Relaxed structures from a DFT study of Mg on B's site beside a vacancy of N in free-standing monolayer h-BN

They can include metastable forms and reference structures, such as a clean host or a free molecule. Learned potentials proposed many of the starting structures, and made any amorphous part.

A slab (B80MgN80, charge +2, net moment 2 μB), relaxed in r2SCAN+rVV10:
161
Lattice="22.4948 0 0 -11.2474 19.4811 0 0 0 16" pbc="T T F"
B -2.501 8.67 7.245
B 0.001 8.672 7.24
B 2.503 8.67 7.246
N -2.5 10.11 7.226
N 0.001 10.113 7.218
N 2.501 10.11 7.229
B -3.751 10.826 7.242
B -1.251 10.833 7.216
B 1.252 10.833 7.218
B 3.752 10.826 7.247
N -3.751 12.271 7.249
N -1.25 12.275 7.214
N 1.251 12.275 7.216
B -2.5 12.995 7.233
B 0.001 12.995 7.216
B 2.501 12.995 7.237
N -2.503 14.438 7.246
N 0.001 14.439 7.225
N 2.504 14.438 7.25
B -1.252 15.16 7.238
B 1.253 15.16 7.24
B 7.488 0.001 7.334
B 9.993 0.003 7.292
B 12.503 0.003 7.293
B 15.009 0.001 7.335
N 7.476 1.445 7.345
N 9.992 1.444 7.307
N 12.505 1.444 7.307
N 15.02 1.445 7.345
B 8.737 2.163 7.325
B 11.248 2.161 7.309
B 13.759 2.163 7.325
N 8.739 3.604 7.328
N 11.248 3.604 7.317
N 13.757 3.604 7.328
B 7.489 4.323 7.334
B 9.994 4.324 7.321
B 12.502 4.324 7.321
B 15.007 4.323 7.334
N -2.494 5.782 7.326
N 0.001 5.802 7.336
N 2.495 5.782 7.327
N 4.99 5.768 7.32
N 7.492 5.766 7.321
N 9.996 5.765 7.322
N 12.5 5.765 7.322
N 15.004 5.766 7.32
N 17.506 5.768 7.319
B -3.748 6.5 7.299
B -1.254 6.519 7.303
B 1.255 6.519 7.303
B 3.75 6.5 7.301
B 6.244 6.49 7.309
B 8.746 6.487 7.32
B 11.248 6.484 7.324
B 13.75 6.487 7.319
B 16.252 6.49 7.308
N -3.748 7.941 7.264
N 3.749 7.941 7.266
N 6.246 7.932 7.294
N 8.746 7.929 7.321
N 11.248 7.928 7.331
N 13.75 7.929 7.319
N 16.25 7.932 7.291
N -1.25 7.951 7.255
N 1.251 7.951 7.255
B 9.996 8.649 7.333
B 12.5 8.649 7.333
B -4.999 8.66 7.27
B 5.001 8.66 7.273
B 7.498 8.65 7.309
B 14.998 8.65 7.307
N -4.998 10.101 7.262
N 4.999 10.101 7.267
N 7.498 10.095 7.319
N 14.998 10.095 7.315
B -6.247 10.819 7.295
B 6.248 10.819 7.301
N -6.248 12.262 7.316
N 3.752 12.271 7.255
N 6.249 12.261 7.322
B -5.002 12.988 7.291
B 5.003 12.988 7.298
N -5.003 14.432 7.314
N 5.004 14.432 7.32
B -3.753 15.155 7.285
B 3.754 15.155 7.289
N -3.757 16.601 7.301
N -1.252 16.602 7.254
N 1.253 16.602 7.255
N 3.758 16.601 7.304
B -2.503 17.322 7.282
B 0.001 17.321 7.259
B 2.504 17.322 7.284
N -2.508 18.765 7.299
N 0.001 18.765 7.277
N 2.509 18.765 7.3
B 4.986 0.001 7.425
B 17.51 0.001 7.426
N 4.951 1.445 7.429
N 17.545 1.445 7.429
B 6.22 2.165 7.375
B 16.276 2.165 7.375
N 3.722 3.604 7.411
N 6.23 3.604 7.359
N 16.266 3.604 7.358
N 18.774 3.604 7.411
B -2.496 4.349 7.397
B 2.497 4.35 7.397
B 4.987 4.327 7.36
B 17.509 4.327 7.359
B 0.001 4.387 7.425
N 9.998 10.091 7.353
N 12.498 10.091 7.352
B 8.749 10.813 7.354
B 11.248 10.809 7.374
B 13.747 10.813 7.351
N 8.749 12.256 7.394
N 11.248 12.253 7.426
N 13.747 12.256 7.39
B 7.499 12.975 7.381
B 14.997 12.975 7.375
N -7.497 14.419 7.422
N 7.498 14.418 7.428
B -6.251 15.146 7.382
B 6.252 15.146 7.387
N -6.257 16.594 7.41
N 6.258 16.594 7.414
B -5.007 17.32 7.353
B 5.008 17.32 7.356
N -5.014 18.764 7.364
N 5.015 18.764 7.365
B 3.697 2.167 7.474
B 18.799 2.167 7.473
N -1.229 3.634 7.472
N 1.23 3.634 7.472
B 9.997 12.973 7.453
B 12.499 12.973 7.45
N 9.999 14.414 7.546
N 12.497 14.414 7.544
B 8.747 15.128 7.534
B 13.749 15.128 7.529
B -7.503 17.304 7.519
B 7.504 17.304 7.522
N -7.508 18.758 7.505
N 7.509 18.758 7.506
N 2.393 1.444 7.604
N 20.103 1.444 7.604
B -1.171 2.233 7.603
B 1.173 2.233 7.604
B 11.248 15.135 7.626
N -8.743 16.568 7.621
N 8.744 16.567 7.624
B -8.759 19.45 7.694
B 8.76 19.451 7.694
N 11.248 16.571 7.794
B 9.982 17.28 7.834
B 12.514 17.28 7.834
N -9.888 18.685 8.083
N 9.89 18.685 8.083
Mg 0.001 0.403 8.786

A slab (B80MgN80, charge +1, net moment 1 μB), relaxed in r2SCAN+rVV10:
161
Lattice="22.4948 0 0 -11.2474 19.4811 0 0 0 16" pbc="T T F"
N -2.501 10.109 7.247
N 0 10.112 7.246
B -1.251 10.833 7.243
N -1.251 12.275 7.244
B 0 12.997 7.249
B 7.489 0.003 7.348
B 9.995 0.003 7.316
B 12.501 0.003 7.315
B 15.007 0.002 7.345
N 9.991 1.445 7.329
N 12.504 1.445 7.326
B 8.737 2.163 7.345
B 11.248 2.163 7.329
B 13.758 2.163 7.337
N 8.739 3.605 7.348
N 11.248 3.605 7.335
N 13.756 3.604 7.336
B 9.995 4.324 7.34
B 12.5 4.324 7.333
B 15.005 4.326 7.338
N -2.494 5.782 7.334
N 0 5.801 7.35
N 4.99 5.768 7.349
N 7.492 5.766 7.347
N 9.996 5.766 7.342
N 12.5 5.766 7.333
N 15.004 5.766 7.324
N 17.505 5.768 7.323
B -3.75 6.503 7.307
B -1.254 6.519 7.315
B 1.255 6.519 7.325
B 3.75 6.503 7.332
B 6.246 6.491 7.34
B 8.746 6.487 7.344
B 11.248 6.486 7.339
B 13.749 6.487 7.326
B 16.249 6.491 7.312
N -3.748 7.94 7.275
N 3.748 7.941 7.303
N 6.246 7.932 7.329
N 8.746 7.929 7.348
N 11.248 7.928 7.348
N 13.749 7.929 7.327
N 16.249 7.932 7.297
N -1.251 7.951 7.271
N 1.251 7.951 7.282
B 12.497 8.649 7.347
B -5 8.66 7.28
B -2.503 8.671 7.261
B 0 8.675 7.263
B 2.504 8.671 7.282
B 5.001 8.66 7.311
B 7.498 8.653 7.342
B 14.997 8.653 7.314
N -4.999 10.101 7.275
N 2.501 10.109 7.268
N 4.999 10.101 7.307
N 14.997 10.095 7.325
B -3.752 10.829 7.261
B 1.251 10.833 7.253
B 3.752 10.828 7.287
B 6.25 10.819 7.337
B 16.245 10.819 7.307
N -6.249 12.262 7.329
N -3.751 12.27 7.268
N 1.251 12.275 7.253
N 3.752 12.27 7.292
B -5.002 12.987 7.306
B -2.502 12.994 7.258
B 2.502 12.994 7.274
B 5.002 12.987 7.33
N -5.003 14.432 7.327
N -2.503 14.438 7.27
N 0 14.439 7.259
N 2.503 14.437 7.282
N 5.004 14.432 7.345
B -3.753 15.156 7.302
B -1.251 15.159 7.268
B 1.251 15.159 7.273
B 3.754 15.156 7.315
N -3.757 16.601 7.316
N -1.252 16.602 7.283
N 1.253 16.602 7.286
N 3.757 16.601 7.323
B -2.504 17.322 7.303
B 0 17.322 7.289
B 2.504 17.321 7.307
N -2.508 18.765 7.32
N 0 18.765 7.304
N 2.508 18.765 7.319
B 4.987 0 7.431
B 17.509 0 7.427
N 4.952 1.446 7.44
N 7.476 1.445 7.361
N 15.019 1.445 7.352
N 17.543 1.446 7.43
B 6.223 2.164 7.39
B 16.272 2.164 7.378
N 3.723 3.604 7.429
N 6.231 3.604 7.378
N 16.265 3.604 7.36
N 18.773 3.604 7.413
B 4.988 4.328 7.382
B 7.491 4.326 7.356
B 17.507 4.328 7.361
B -2.498 4.35 7.403
B 0 4.386 7.435
B 2.498 4.35 7.416
N 2.495 5.782 7.352
B 9.998 8.649 7.358
N 7.498 10.095 7.353
N 9.998 10.091 7.384
N 12.498 10.092 7.373
B 8.749 10.813 7.388
B 11.248 10.811 7.404
B 13.747 10.813 7.368
N 6.249 12.261 7.355
N 8.749 12.256 7.43
N 13.746 12.257 7.412
B 7.499 12.976 7.412
B 14.996 12.977 7.392
N -7.498 14.419 7.438
B -6.253 15.145 7.393
B 6.253 15.145 7.407
N -6.257 16.594 7.417
N 6.257 16.594 7.424
B -5.006 17.319 7.362
B 5.006 17.319 7.367
N -5.013 18.764 7.37
N 5.013 18.764 7.369
B 3.699 2.167 7.488
B 18.796 2.167 7.477
N -1.23 3.635 7.477
N 1.23 3.635 7.483
N 11.248 12.253 7.461
B 9.999 12.973 7.488
B 12.496 12.973 7.48
N 7.498 14.419 7.454
B -7.502 17.304 7.528
B 7.503 17.304 7.531
N -7.505 18.759 7.511
N 7.506 18.759 7.509
N 2.395 1.444 7.618
N 20.1 1.444 7.612
B -1.178 2.233 7.61
B 1.178 2.233 7.614
N 9.999 14.415 7.581
N 12.497 14.415 7.575
B 8.746 15.127 7.559
B 13.749 15.127 7.551
N -8.742 16.568 7.635
N 8.743 16.568 7.639
B 11.248 15.137 7.659
B -8.754 19.446 7.713
B 8.755 19.446 7.708
N 11.248 16.574 7.822
B 9.982 17.282 7.856
B 12.514 17.282 7.856
N -9.88 18.685 8.108
N 9.882 18.686 8.104
Mg 0 0.405 8.757

A slab (B80MgN80), relaxed in r2SCAN+rVV10:
161
Lattice="22.4948 0 0 -11.2474 19.4811 0 0 0 16" pbc="T T F"
B 0 12.991 7.249
N 0 14.433 7.241
B -1.251 15.154 7.247
B 1.252 15.155 7.25
N -1.251 16.598 7.248
B 7.49 -0.001 7.313
B 9.995 0 7.289
B 12.5 0 7.308
N 7.48 1.444 7.338
N 9.993 1.444 7.316
N 12.503 1.444 7.339
B 8.737 2.162 7.333
B 11.248 2.162 7.338
B 6.246 6.491 7.348
N 1.251 7.945 7.323
N 3.749 7.938 7.315
N 6.247 7.934 7.335
B -2.502 8.666 7.35
B 0 8.668 7.317
B 2.503 8.666 7.302
B 5.001 8.66 7.316
N -2.5 10.105 7.317
N 0 10.106 7.284
N 2.501 10.105 7.277
N 5 10.101 7.306
B -3.752 10.826 7.329
B -1.251 10.828 7.286
B 1.251 10.828 7.268
B 3.752 10.826 7.285
B 6.251 10.823 7.343
N -3.75 12.266 7.308
N -1.25 12.269 7.264
N 1.25 12.269 7.252
N 3.751 12.267 7.28
B -5.002 12.987 7.341
B -2.502 12.99 7.275
B 2.502 12.99 7.261
B 5.002 12.987 7.321
N -5 14.428 7.333
N -2.501 14.432 7.262
N 2.501 14.432 7.261
N 5 14.428 7.334
B -3.753 15.152 7.289
B 3.754 15.153 7.297
N -3.753 16.595 7.282
N 1.252 16.598 7.258
N 3.753 16.596 7.307
B -5.007 17.313 7.335
B -2.504 17.317 7.266
B 0 17.318 7.259
B 2.504 17.318 7.288
N -5.004 18.76 7.335
N -2.504 18.762 7.28
N 0 18.762 7.279
N 2.504 18.762 7.313
B 15.005 -0.001 7.362
N 15.015 1.444 7.397
B 6.223 2.16 7.388
B 13.758 2.162 7.378
N 6.234 3.604 7.384
N 8.741 3.605 7.35
N 11.248 3.605 7.362
N 13.754 3.605 7.402
B 4.988 4.325 7.4
B 7.49 4.325 7.361
B 9.995 4.325 7.361
B 12.5 4.325 7.389
B 15.004 4.325 7.431
N -2.496 5.779 7.445
N 0 5.792 7.42
N 2.496 5.778 7.388
N 4.992 5.768 7.361
N 7.493 5.768 7.356
N 9.996 5.768 7.375
N 12.499 5.768 7.404
N 15.002 5.768 7.43
N 17.503 5.768 7.446
B -3.749 6.499 7.425
B -1.254 6.51 7.404
B 1.254 6.51 7.374
B 3.75 6.498 7.352
B 8.746 6.491 7.367
B 11.248 6.49 7.397
B 13.749 6.49 7.42
B 16.249 6.491 7.429
N -3.748 7.938 7.385
N -1.251 7.945 7.351
N 8.747 7.933 7.376
N 11.247 7.933 7.415
N 13.748 7.933 7.426
N 16.248 7.933 7.413
B -5 8.66 7.387
B 7.499 8.657 7.359
B 9.998 8.657 7.41
B 12.497 8.656 7.433
B 14.996 8.657 7.42
N -4.999 10.1 7.366
N 7.5 10.099 7.372
N 9.998 10.098 7.442
N 14.996 10.099 7.422
B 8.75 10.824 7.428
B 16.244 10.822 7.391
N -6.249 12.262 7.388
N 6.25 12.263 7.358
B 7.5 12.985 7.436
B -6.252 15.147 7.404
B 6.252 15.147 7.417
N -6.249 16.588 7.409
N 6.249 16.589 7.442
B 5.006 17.314 7.372
N 5.004 18.761 7.386
B -6.257 19.473 7.425
N 4.962 1.444 7.453
N 17.533 1.444 7.52
B 3.704 2.159 7.538
B 16.272 2.16 7.458
N 1.235 3.627 7.544
N 3.728 3.603 7.466
N 16.261 3.604 7.463
N 18.768 3.603 7.536
B -2.498 4.342 7.516
B 2.499 4.342 7.462
B 17.507 4.325 7.48
B 0 4.37 7.509
N 12.497 10.098 7.462
B 11.247 10.823 7.484
B 13.745 10.823 7.459
N 8.75 12.264 7.476
N 13.745 12.264 7.494
B 14.995 12.984 7.452
N -7.497 14.422 7.476
N 7.497 14.422 7.48
N -7.483 18.753 7.533
B 6.257 19.473 7.483
B 18.792 2.158 7.601
N -1.234 3.627 7.572
N 11.247 12.262 7.552
B 10 12.992 7.569
B 12.495 12.991 7.574
B 8.745 15.143 7.63
B 13.75 15.143 7.618
B -7.501 17.303 7.553
B 7.5 17.302 7.592
N 7.483 18.752 7.585
N 2.418 1.441 7.714
B -1.196 2.219 7.726
B 1.199 2.219 7.701
N 9.999 14.427 7.681
N 12.496 14.428 7.678
N -8.734 16.572 7.707
N 8.734 16.571 7.735
N 20.08 1.44 7.762
B 11.248 15.167 7.8
B -8.727 19.42 7.853
B 8.728 19.417 7.906
N 11.248 16.592 8.034
B -9.956 17.307 8.039
B 9.957 17.305 8.066
N -9.819 18.691 8.299
N 9.819 18.685 8.351
Mg 0.006 0.366 8.759

A slab (B80MgN80, charge +1, net moment 1 μB), relaxed in HSE06:
161
Lattice="22.4557 0 0 -11.2278 19.4472 0 0 0 16" pbc="T T F"
B 7.471 0.003 7.345
B 9.976 0.003 7.325
B 12.48 0.003 7.33
N 7.459 1.443 7.342
N 9.972 1.442 7.323
N 12.484 1.442 7.328
B 8.72 2.159 7.324
B 11.228 2.158 7.319
B 13.736 2.159 7.335
N 6.217 3.597 7.337
N 8.722 3.597 7.313
N 11.228 3.597 7.31
N 13.734 3.597 7.325
B 4.978 4.321 7.339
B 7.476 4.317 7.313
B 9.977 4.315 7.304
B 12.479 4.315 7.311
B 14.98 4.317 7.33
N -2.489 5.775 7.34
N 0 5.797 7.344
N 2.49 5.775 7.325
N 4.98 5.758 7.307
N 7.478 5.754 7.295
N 9.978 5.753 7.294
N 12.479 5.753 7.302
N 14.979 5.754 7.315
N 17.476 5.758 7.329
B -3.743 6.493 7.321
B -1.253 6.513 7.324
B 1.253 6.513 7.315
B 3.744 6.493 7.3
B 6.235 6.479 7.292
B 8.73 6.474 7.291
B 11.228 6.472 7.296
B 13.726 6.474 7.306
B 16.222 6.479 7.315
N -3.741 7.928 7.301
N -1.249 7.941 7.294
N 1.249 7.941 7.286
N 3.742 7.928 7.28
N 6.234 7.917 7.281
N 8.731 7.912 7.289
N 11.228 7.911 7.299
N 13.726 7.912 7.305
N 16.222 7.917 7.305
B -4.992 8.646 7.301
B 4.992 8.646 7.279
B 7.485 8.635 7.288
B 9.98 8.631 7.301
B 12.476 8.631 7.309
B 14.971 8.635 7.308
B -2.499 8.659 7.292
B 0 8.664 7.283
B 2.5 8.659 7.277
N -4.99 10.084 7.302
N -2.496 10.094 7.287
N 0 10.098 7.276
N 2.497 10.094 7.273
N 4.99 10.084 7.282
N 7.484 10.075 7.301
N 9.98 10.07 7.323
N 12.476 10.07 7.33
N 14.972 10.075 7.318
B -3.746 10.811 7.297
B -1.249 10.818 7.282
B 1.25 10.818 7.276
B 3.746 10.811 7.281
B 6.239 10.799 7.301
B 8.733 10.79 7.33
B 11.228 10.787 7.347
B 13.723 10.79 7.34
B 16.217 10.799 7.317
N -6.238 12.239 7.337
N 6.238 12.239 7.326
N -3.745 12.25 7.306
N -1.248 12.255 7.288
N 1.249 12.255 7.283
N 3.745 12.25 7.295
B -4.993 12.965 7.329
B -2.498 12.973 7.301
B 0 12.976 7.289
B 2.498 12.973 7.295
B 4.994 12.965 7.322
N -4.995 14.407 7.348
N -2.499 14.414 7.311
N 0 14.416 7.3
N 2.499 14.414 7.31
N 4.996 14.407 7.347
B -3.748 15.13 7.332
B -1.249 15.134 7.308
B 1.25 15.134 7.308
B 3.748 15.13 7.333
N -3.753 16.573 7.339
N -1.251 16.575 7.317
N 1.252 16.575 7.319
N 3.753 16.573 7.345
B -2.501 17.292 7.328
B 0 17.293 7.319
B 2.501 17.292 7.333
N -2.506 18.733 7.331
N 0 18.733 7.325
N 2.507 18.733 7.339
B 4.97 0.001 7.405
B 14.984 0.003 7.357
B 17.485 0.001 7.421
N 4.936 1.444 7.403
N 14.997 1.443 7.356
N 17.521 1.444 7.419
B 3.686 2.164 7.438
B 6.208 2.16 7.358
B 16.248 2.16 7.374
N 1.226 3.634 7.446
N 3.713 3.598 7.385
N 16.239 3.597 7.356
N 18.744 3.598 7.401
B -2.492 4.346 7.392
B 2.493 4.346 7.378
B 17.479 4.321 7.359
B 0.001 4.387 7.414
N 8.733 12.23 7.372
N 11.228 12.226 7.398
N 13.723 12.231 7.378
B 9.981 12.942 7.423
B 12.475 12.943 7.424
B 7.486 12.95 7.37
B 14.97 12.951 7.375
N -7.486 14.392 7.416
N 7.486 14.391 7.419
B -6.243 15.119 7.391
B 6.243 15.118 7.395
N -6.25 16.566 7.407
N 6.25 16.566 7.419
B -5.001 17.289 7.367
B 5.001 17.289 7.378
N -5.012 18.733 7.367
N 5.012 18.733 7.381
N 2.377 1.445 7.549
B 18.771 2.164 7.451
N -1.225 3.633 7.454
N 9.981 14.382 7.507
N 12.475 14.383 7.504
B 8.732 15.094 7.506
B 13.723 15.096 7.5
B -7.495 17.274 7.489
B 7.494 17.272 7.505
N -7.508 18.728 7.466
N 7.507 18.728 7.484
N 20.081 1.444 7.558
B -1.16 2.235 7.562
B 1.164 2.236 7.556
B 11.228 15.095 7.57
N -8.732 16.537 7.579
N 8.731 16.535 7.593
B -8.757 19.42 7.62
B 8.754 19.422 7.633
N 11.228 16.532 7.71
B 9.973 17.234 7.763
B 12.484 17.239 7.752
N 9.893 18.646 8.006
N -9.899 18.65 7.98
Mg 0.007 0.41 8.727

A slab (B80MgN80, charge +1, net moment 1 μB), relaxed in HSE06:
161
Lattice="22.4557 0 0 -11.2278 19.4472 0 0 0 16" pbc="T T F"
B 7.471 0.003 7.327
B 9.975 0.004 7.303
B 12.48 0.004 7.306
B 14.984 0.003 7.336
N 7.458 1.444 7.334
N 9.972 1.443 7.309
N 12.483 1.443 7.309
N 14.997 1.443 7.334
B 8.719 2.159 7.321
B 11.227 2.159 7.309
B 13.736 2.159 7.317
N 8.722 3.598 7.325
N 11.227 3.598 7.313
N 13.733 3.598 7.315
N 16.239 3.598 7.336
B 7.475 4.318 7.336
B 9.976 4.316 7.319
B 12.478 4.316 7.313
B 14.979 4.317 7.318
B 17.478 4.321 7.338
N -2.49 5.775 7.324
N -0.001 5.798 7.344
N 2.489 5.776 7.345
N 4.979 5.759 7.341
N 7.477 5.755 7.334
N 9.977 5.754 7.325
N 12.478 5.754 7.316
N 14.978 5.755 7.309
N 17.476 5.758 7.311
B -3.744 6.494 7.303
B -1.253 6.514 7.316
B 1.253 6.514 7.327
B 3.743 6.494 7.332
B 6.234 6.48 7.335
B 8.73 6.475 7.333
B 11.227 6.473 7.324
B 13.725 6.475 7.312
B 16.221 6.48 7.303
N -3.742 7.929 7.284
N -1.25 7.942 7.288
N 1.248 7.942 7.301
N 3.741 7.929 7.318
N 6.234 7.918 7.334
N 8.73 7.913 7.342
N 11.227 7.912 7.337
N 13.725 7.913 7.318
N 16.221 7.918 7.296
B -4.993 8.647 7.287
B 4.992 8.647 7.326
B 7.484 8.636 7.344
B 9.979 8.631 7.35
B 12.475 8.632 7.336
B 14.97 8.636 7.31
B -2.5 8.66 7.279
B -0.001 8.664 7.288
B 2.499 8.66 7.305
N -4.991 10.085 7.288
N -2.497 10.095 7.273
N -0.001 10.098 7.28
N 2.496 10.095 7.301
N 4.989 10.085 7.33
N 14.971 10.076 7.322
B -3.747 10.812 7.281
B -1.25 10.818 7.275
B 1.249 10.818 7.289
B 3.745 10.812 7.317
B 16.216 10.8 7.311
N -6.239 12.24 7.327
N -3.746 12.251 7.287
N -1.249 12.256 7.277
N 1.248 12.256 7.291
N 3.744 12.251 7.324
B -4.994 12.966 7.312
B -2.499 12.974 7.282
B -0.001 12.977 7.284
B 2.497 12.974 7.308
N -4.997 14.408 7.326
N -2.5 14.415 7.288
N -0.001 14.417 7.287
N 2.499 14.415 7.312
B -3.749 15.131 7.307
B -1.25 15.135 7.286
B 1.249 15.135 7.298
B 3.747 15.131 7.338
N -3.754 16.574 7.312
N -1.252 16.576 7.29
N 1.251 16.576 7.3
N 3.753 16.574 7.338
B -5.002 17.29 7.345
B -2.502 17.293 7.3
B -0.001 17.294 7.295
B 2.501 17.293 7.316
N -5.012 18.734 7.348
N -2.507 18.734 7.306
N -0.001 18.734 7.299
N 2.506 18.734 7.317
B 4.969 0.002 7.395
B 17.484 0.002 7.407
N 4.935 1.445 7.401
N 17.52 1.444 7.399
B 3.686 2.165 7.442
B 6.207 2.161 7.36
B 16.248 2.161 7.353
B 18.769 2.165 7.432
N -1.226 3.633 7.442
N 1.225 3.634 7.448
N 3.712 3.599 7.398
N 6.216 3.598 7.353
N 18.743 3.599 7.38
B -2.493 4.347 7.375
B 2.493 4.348 7.391
B 4.977 4.322 7.361
B 0 4.387 7.41
N 7.483 10.075 7.36
N 9.979 10.071 7.375
N 12.475 10.071 7.36
B 6.238 10.8 7.353
B 8.732 10.791 7.384
B 11.227 10.788 7.388
B 13.722 10.791 7.356
N 6.237 12.24 7.371
N 8.732 12.231 7.421
N 11.227 12.227 7.435
N 13.722 12.232 7.391
B 12.474 12.944 7.448
B 4.993 12.966 7.354
B 7.485 12.951 7.413
B 14.969 12.952 7.375
N -7.487 14.393 7.412
N 4.995 14.408 7.366
B -6.244 15.12 7.376
B 6.242 15.119 7.414
N -6.251 16.567 7.392
N 6.249 16.567 7.424
B 5 17.289 7.371
N 5.011 18.734 7.365
N 20.079 1.444 7.545
B 9.98 12.943 7.464
N 7.485 14.392 7.45
N 9.98 14.384 7.54
N 12.474 14.384 7.524
B 8.731 15.095 7.534
B 13.723 15.097 7.506
B -7.496 17.275 7.483
B 7.493 17.273 7.51
N -7.508 18.729 7.46
N 7.506 18.729 7.479
N 2.376 1.445 7.551
B -1.163 2.236 7.552
B 1.164 2.237 7.554
B 11.228 15.097 7.595
N -8.732 16.538 7.583
N 8.73 16.537 7.609
B -8.756 19.42 7.625
B 8.753 19.423 7.629
N 11.228 16.535 7.73
B 9.972 17.236 7.777
B 12.485 17.241 7.766
N -9.896 18.652 7.995
N 9.89 18.65 8.01
Mg 0.005 0.414 8.727

A slab (B80MgN80), relaxed in HSE06:
161
Lattice="22.4557 0 0 -11.2278 19.4472 0 0 0 16" pbc="T T F"
N 1.25 16.569 7.248
B 9.977 0 7.302
B 12.479 0 7.279
B 14.98 -0.001 7.304
N 9.975 1.441 7.328
N 12.481 1.442 7.305
N 14.99 1.441 7.329
B 11.228 2.159 7.328
B 13.735 2.158 7.324
N 13.731 3.599 7.348
N -3.742 7.925 7.327
N -1.248 7.932 7.318
N 1.249 7.932 7.339
B -4.992 8.645 7.341
B -2.498 8.651 7.31
B 0 8.653 7.312
B 2.499 8.651 7.347
N -4.991 10.083 7.341
N -2.496 10.088 7.294
N 0 10.089 7.288
N 2.496 10.088 7.323
B -3.746 10.807 7.315
B -1.249 10.81 7.281
B 1.249 10.81 7.293
B 3.746 10.807 7.344
N -3.744 12.245 7.315
N -1.248 12.248 7.27
N 1.248 12.248 7.275
N 3.744 12.245 7.327
B -2.497 12.968 7.288
B 0 12.969 7.263
B 2.498 12.968 7.289
N -2.496 14.407 7.286
N 0 14.408 7.252
N 2.497 14.407 7.272
B -3.746 15.126 7.328
B -1.249 15.128 7.264
B 1.25 15.128 7.253
B 3.747 15.126 7.3
N -3.746 16.567 7.33
N -1.249 16.569 7.265
N 3.747 16.567 7.285
B -2.5 17.288 7.298
B 0 17.288 7.258
B 2.5 17.287 7.263
B 4.999 17.284 7.337
N -2.5 18.729 7.313
N 0 18.73 7.272
N 2.5 18.729 7.271
N 4.997 18.728 7.329
B 7.477 -0.001 7.361
N 7.466 1.441 7.387
N 17.506 1.442 7.442
B 6.21 2.156 7.444
B 8.721 2.158 7.368
B 16.246 2.156 7.38
N 6.222 3.598 7.447
N 8.725 3.599 7.393
N 11.228 3.599 7.358
N 16.234 3.598 7.381
B -2.493 4.333 7.445
B 7.477 4.317 7.422
B 9.977 4.317 7.386
B 12.479 4.318 7.363
B 14.979 4.317 7.364
B 17.478 4.316 7.397
N -2.491 5.768 7.377
N 0 5.783 7.394
N 2.491 5.768 7.418
N 4.982 5.757 7.433
N 7.48 5.757 7.43
N 9.979 5.758 7.412
N 12.477 5.758 7.388
N 14.976 5.758 7.37
N 17.473 5.757 7.366
B -3.743 6.487 7.354
B -1.251 6.499 7.359
B 1.252 6.499 7.381
B 3.743 6.487 7.41
B 6.235 6.479 7.429
B 8.731 6.479 7.43
B 11.228 6.479 7.414
B 13.725 6.479 7.387
B 16.221 6.48 7.364
N 3.742 7.925 7.382
N 6.236 7.919 7.424
N 8.732 7.918 7.449
N 11.228 7.918 7.445
N 13.724 7.919 7.409
N 16.22 7.92 7.362
B 4.992 8.644 7.397
B 7.486 8.641 7.443
B 12.476 8.641 7.447
B 14.97 8.642 7.395
N 4.991 10.083 7.385
N 14.97 10.081 7.418
B 6.24 10.803 7.42
B 16.216 10.803 7.388
N -6.238 12.241 7.409
N 6.238 12.241 7.42
B -4.993 12.965 7.365
B 4.993 12.964 7.365
N -4.991 14.403 7.376
N 4.992 14.403 7.352
B 6.242 15.121 7.424
N 6.239 16.56 7.419
B -4.997 17.284 7.393
N -4.995 18.728 7.393
B 6.248 19.44 7.417
N 4.95 1.442 7.505
B 18.764 2.154 7.525
N -1.231 3.621 7.517
N 1.23 3.621 7.536
N 3.719 3.595 7.509
N 18.736 3.596 7.454
B 2.493 4.333 7.484
B 4.978 4.316 7.461
B 0 4.363 7.478
B 9.981 8.641 7.466
N 7.486 10.081 7.455
N 9.981 10.079 7.504
N 12.475 10.08 7.49
B 8.735 10.804 7.499
B 11.228 10.804 7.532
B 13.721 10.804 7.479
N 8.735 12.242 7.537
N 13.721 12.242 7.531
B 7.487 12.961 7.487
B 14.969 12.961 7.489
N -7.483 14.396 7.529
N 7.484 14.396 7.506
B -6.24 15.121 7.459
N -6.237 16.56 7.472
N 7.472 18.72 7.528
B -6.246 19.44 7.481
B 3.691 2.154 7.578
N 11.228 12.24 7.602
B 9.983 12.968 7.619
B 12.473 12.968 7.62
B 8.73 15.116 7.646
B -7.487 17.273 7.613
B 7.489 17.274 7.56
N -7.47 18.72 7.588
N 2.404 1.439 7.737
N 20.049 1.44 7.696
B -1.188 2.216 7.673
B 1.185 2.216 7.693
N 9.981 14.403 7.715
N 12.474 14.402 7.725
B -8.729 15.116 7.671
N 8.718 16.543 7.723
B 11.227 15.141 7.834
N -8.718 16.542 7.762
B 8.713 19.389 7.847
B -8.715 19.389 7.894
N 11.226 16.566 8.054
B -9.94 17.277 8.078
B 9.937 17.278 8.052
N -9.803 18.659 8.341
N 9.796 18.661 8.306
Mg -0.008 0.366 8.752
